First-principles data

## tetrabasic lead sulfate (Pb5SO8)
HSE06 hybrid DFT results
calculated electronic band gap: 3.33 eV

## Zn2CdMgTe4 (space group I-4m2)
PBEsol+U results
calculated electronic band gap: 0.00 eV

## Ti4Sn3SrO12 (space group Amm2), -1.5% uniaxial deformation along [010]
r2SCAN meta-GGA results
calculated electronic band gap: 1.55 eV

## chromium(III) oxide chloride, freestanding sheet, +1% in-plane uniaxial strain perpendicular to the shortest lattice vector
PBEsol+U results
calculated electronic band gap: 1.77 eV